[r2SCAN+rVV10] Rb2SrPbSb2 in Ibam: absolute value of eQV_zz/h at the strontium nucleus = 17.5 MHz, max. NQR freq. (Sr) = 2.88 MHz, electric field gradient V_zz at Pb = -9.84 ×10²¹ V/m², asymmetry parameter of the electric field gradient at Pb = 0.10, electric field gradient V_zz at Sb = -18.6 ×10²¹ V/m², asymmetry parameter of the electric field gradient at Sb = 0.99